First-principles data

According to r²SCAN, Sc5AgZn4 (P4/mmm) has a nearest neighbours (Sc–Zn) of 2.88 Å and a nearest neighbours (Sc–Ag) of 2.95 Å.